[PBE+D3] HAsSe3 [R-3]: softest optical mode frequency at q = 0 (negative if unstable) = -855.7 1/cm